Simulation summary

1. MgZr3N (space group Pm-3m), neutral N vacancy, 35-atom cell: r²SCAN+rVV10+SOC DOS within ~0.4 eV of E_F 0.610 states/eV per atom